First-principles data

clean W(100) surface, one impact of a neutral 8 eV He atom, projectile launched perpendicular to the surface, aimed to miss top-layer tungsten by 1.45 Å and tungsten 1.5 Å deep by 1.35 Å, 0 K substrate, depths taken from the highest host atom, negative above it by r²SCAN molecular dynamics (remark: one trajectory, not a mean) -> kinetic energy of the substrate at t = 0.7 fs 0.00 eV, kinetic energy of the substrate at t = 4 fs 0.00 eV, kinetic energy of the substrate at t = 7.3 fs 0.00 eV, kinetic energy of the substrate at t = 10.8 fs 0.00 eV, kinetic energy of the substrate at t = 14.5 fs 0.01 eV, kinetic energy of the substrate at t = 15.3 fs 0.02 eV